DFT results

| Compound | Theory | Reactant Si-F distance to the leaving group [Å] | Total Wiberg-Mayer bond order to the leaving ligand | Relaxed bond stiffness (inverse compliance) of the bond being cleaved [N/m] | Bader fragment charge of the leaving ligand before dissociation [e] | ΔE_elec for dissociation into unrelaxed fragments [kJ mol⁻¹] |
|---|---|---|---|---|---|---|
| gas-phase reaction SiMeF3 → SiMeF2 + F | PBE0-D3(BJ) | 1.579 | 0.68 | 570 | -0.85 | 670 |
| gas-phase reaction SiH3F → SiH3 + F | PBE0-D3(BJ) | 1.601 | 0.66 | 518 | -0.86 | 612 |
| gas-phase reaction SiF3(NEtMe) → SiF2(NEtMe) + F | PBE0-D3(BJ) | 1.582 | 0.67 | 556 | -0.85 | 664 |
| the gas-phase reaction SiF(OH)3 → Si(OH)3 + F | PBE0-D3(BJ) | 1.584 | 0.65 | 547 | -0.86 | 671 |